{"formula": "Ti at the Σ3 (111)[1-10] symmetric tilt grain boundary in bcc W", "case": "one solute atom per 0.70 nm²", "xc": "r²SCAN", "remark": "not checked against measurements", "solute energy at the most stable free-surface site on either side of the fracture, relative to substitutional solution in bulk W (negative = segregates) [eV]": -0.48}